DFT results

When BiSc2N3 [Immm] is calculated with MACE-MPA-0 (machine-learned potential), the volume is 13.5 Å³/atom.
When Mn2InB2 [Cmmm] is calculated with GGA-PBE, the volume is 10.6 Å³/atom.
When InGaMgO4 [R3m] (+1% uniaxial strain along [0001]) is calculated with PET-MAD-S 1.6 (machine-learned potential), the volume is 11.6 Å³/atom.
We ran GGA-PBEsol on CuLaTe2 [R-3m] and found that its volume is 27.6 Å³/atom.